Calculated properties

crystal; space group; system; method; remark; result
Rb₂Cs₂Au₈As₃P; C222, no. 21; -; GGA-PBEsol; doubtful; 589 nm refractive index 2.809
SiSbS₃; R-3, no. 148; -; rev-vdW-DF2; doubtful; 589 nm refractive index 4.373
Mg₂NbSb₃; Cmcm, no. 63; -; GGA-PBEsol; doubtful; 589 nm refractive index 3.101
ZnPbSe₂; P4/mmm, no. 123; -; GGA-PBEsol; doubtful; 589 nm refractive index 3.189
rutile SnO₂; P4₂/mnm, no. 136; Ge on the O site, 25% Ge substitution; TPSS; doubtful; 589 nm refractive index 2.681
AuCuSn; P4/nmm; -; r²SCAN; -; "589 nm refractive index 2.056; Im(ñ) at 589 nm 5.105; Im(ñ) at 193 nm 1.779"
WFe₃Si₂; P4/mmm, no. 123; -; r²SCAN; doubtful: two programs disagree under PBEsol; "589 nm refractive index 4.508; Im(ñ) at 589 nm 3.022; Im(ñ) at 193 nm 2.076"
HfNi₄Ga₃; P4/mmm, no. 123; -; r²SCAN; doubtful; "589 nm refractive index 3.266; Im(ñ) at 589 nm 2.512"